Calculated properties

Calculations on Mn₈CN (Fm3̄m, No. 225) with r2SCAN yield a volume of 12.8 A^3/atom.
Calculations on BiTl₃S₄ (I4/mmm, No. 139) with r2SCAN yield a formation energy from the elements of -0.34 eV per atom.